Computed values

formula & space group & system & functional & remark & result \\
\hline
Na$_{3}$Ba$_{3}$As$_{2}$Bi & P-62m & - & r2SCAN+SOC & - & effective mass of electrons 0.20 m₀ \\
Cu3InO6 & Cmmm & Ag substituting for Cu (4-fold site), 1 in 9 & PBEsol+DMFT & - & maximum long-time d-shell magnetic moment in the paramagnetic phase 0.427 μB; largest unscreened (instantaneous) d-shell local moment 1.013 μB \\
Mg$_{2}$HfZr$_{3}$In$_{2}$ intermetallic & Fmmm & - & PBEsol & - & polycrystalline shear wave velocity 2.437 km s⁻¹; elastic Debye temperature θ$_{D}$ 293.5 K \\
Au2Zn2Al & Cmc21 & (110) surface, 12.5 Å film & HSE06 & doubtful: it includes the strain energy of another functional's geometry & specific surface energy 1.0 J m⁻² \\
NbCo$_{2}$Ni intermetallic & R-3m & - & SevenNet-l3i5 (machine-learned potential) & - & K$_{0}$ 208 GPa \\
Y$_{4}$CoAg intermetallic & C2/c & (100) slab, film thickness 12.2 Å & vdW-DF-cx & doubtful: it includes the strain energy of another functional's geometry & specific surface energy 1.3 J m⁻² \\
Zr$_{2}$Pt$_{3}$Si$_{4}$ (zirconium platinum silicide) & Cmce & - & SevenNet-l3i5 (machine-learned potential) & - & enthalpy of formation -0.9 eV per atom \\
WPd$_{12}$In$_{3}$ intermetallic & P4/mmm & neutral vacant Pd site (Vac$_\text{Pd}$) (site 4 of 5), 32 atoms per supercell, pure elements as reference & HSE06 & doubtful: it includes the strain energy of another functional's geometry & defect formation enthalpy ΔH$_{f}$ 2.1 eV \\
HfPd$_{2}$In intermetallic & P4/mmm & neutral antisite In on the Pd sublattice (In$_\text{Pd}$), cell size N$_{atoms}$ = 32 & PBEsol & - & electronic DOS in a window of about ±0.4 eV centered on the Fermi energy 0.443 states/eV per atom \\
Ce$_{2}$S$_{3}$ (cerium(III) sulfide) & - & (001)-cut slab, t ≈ 8 Å, outermost S atoms replaced with Te & PBEsol+SOC & - & workfunction 4.0 eV \\
ZnAl2Se4 & I-42m & (101) surface, 14.6 Å film & PET-MAD-S 1.6 (machine-learned potential) & - & specific surface energy 0.6 J m⁻² \\
CsFeI$_{4}$ (cesium tetraiodoferrate(III)) & P2$_{1}$/c & Te-for-I substitution (Te$_\text{I}$) (site 4 of 4), substitution level 1/16 & r2SCAN+rVV10 & not the ground state & calculated largest energy gap near the Fermi level 0.624 eV; calculated gap between the highest occupied and lowest unoccupied levels 0.624 eV \\
SrCuO2 & Cmcm & Mo substituting for Cu, 1 in 8 & BLYP & doubtful: it includes the strain energy of another functional's geometry & substitutional energy -1.3 eV \\
Y$_{3}$Rh$_{2}$AuIn$_{3}$ intermetallic & P-62m & Cd-for-In substitution (Cd$_\text{In}$), 5.56% Cd doping & WC & - & electronic DOS in a window of about ±0.4 eV centered on the Fermi energy 0.637 states/eV per atom \\
Y2Au & Pnma & - & HSE06 & - & electronic DOS in a window of about ±0.4 eV centered on the Fermi energy 0.651 states/eV per atom \\
InGaSSe & - & sheet & PBEsol & - & E$_{vac}$ − E$_{CBM}$ 4.6 eV \\
CaAl2Se4 & I422 & (100) surface, 3.7 Å film & WC & doubtful: it includes the strain energy of another functional's geometry & specific surface energy 0.2 J m⁻² \\
CrIr3 & Pm-3m & Al substituting for Cr, 1 in 8 & r²SCAN & - & electronic DOS in a window of about ±0.4 eV centered on the Fermi energy 0.706 states/eV per atom; spin polarization P close to the Fermi level 28.24 %; total spin magnetic moment of the cell 8.933 μB; largest atomic spin magnetic moment 2.462 μB \\
TaGe (tantalum germanide) & P2$_{1}$3 & (001) slab, film thickness 12.7 Å & HSE12 & - & calculated energy gap 0.0 eV \\
Sb$_{4}$O$_{7}$ & P-1 & - & PBEsol & - & strong optical absorption onset E$_{onset}$ at 10 μm⁻¹ 2.998 eV; R(589 nm) 20.49 %; index of refraction at 589 nm 2.654; extinction coefficient k at 589 nm 0.000; index of refraction at 193 nm 2.123; extinction coefficient k at 193 nm 1.507 \\
Ta$_{3}$AlB$_{8}$ (tantalum aluminum boride) & P6/mmm & neutral antisite Ta on the Al sublattice (Ta$_\text{Al}$), cell size N$_{atoms}$ = 48 & r2SCAN+D3(BJ)-ATM & - & electronic DOS in a window of about ±0.4 eV centered on the Fermi energy 0.249 states/eV per atom \\
In2PSb & P3m1 & Te substituting for P, 1 in 9 & r²SCAN & - & length of lattice vector a 4.453 angstrom; unit-cell edge length c 7.251 angstrom; mean dopant–neighbour distance over the 4 closest atoms 2.953 angstrom; volumetric strain based on volume per atom 2.702 % \\
Cd$_{5}$SeTe$_{4}$ (100) & I-4m2 & film thickness 9.1 Å & LDA & doubtful: it includes the strain energy of another functional's geometry & specific surface energy 0.4 J m⁻² \\
4H(b)-tantalum diselenide & - & N-for-Se substitution (N$_\text{Se}$) (site 1 of 2), substitution level 1/24 & LDA & - & electronic DOS in a window of about ±0.4 eV centered on the Fermi energy 0.572 states/eV per atom \\
RhAu8 & I4/mmm & (110) surface, 12.1 Å film & HSE06 & doubtful: it includes the strain energy of another functional's geometry & specific surface energy 1.0 J m⁻² \\
MgCd$_{3}$Zn$_{2}$Te$_{3}$Se$_{3}$ & Cm & - & r²SCAN & - & volume 29 Å³/atom \\
CsTlTcFCl$_{5}$ & Imm2 & - & PET-MAD-S 1.6 (machine-learned potential) & - & Γ-point frequency of the computational cell's topmost phonon branch 525.2 cm-1 \\
Ag$_{2}$PdSnF$_{8}$ (silver palladium tin fluoride) & P-1 & (110) slab, film thickness 7.5 Å & PBEsol & - & specific surface energy 0.1 J m⁻² \\
CoAl$_{5}$ intermetallic & I4/mcm & neutral antisite Al on the Co sublattice (Al$_\text{Co}$), 24-atom cell, Co-rich growth conditions & r²SCAN & - & defect formation enthalpy ΔH$_{f}$ 3.3 eV \\
chalcopyrite copper gallium disulfide & I-42d & Te-for-S substitution (Te$_\text{S}$), substitution level 1/16 & LDA & doubtful: it includes the strain energy of another functional's geometry & substitutional energy 1.5 eV \\
Ir$_{5}$Rh$_{4}$ intermetallic & I4/mmm & (001) slab, film thickness 7.6 Å & vdW-DF & doubtful: it includes the strain energy of another functional's geometry & specific surface energy 2.6 J m⁻² \\
Mo$_{4}$WAl intermetallic & C2/m & - & rev-vdW-DF2 & - & electronic DOS in a window of about ±0.4 eV centered on the Fermi energy 0.598 states/eV per atom \\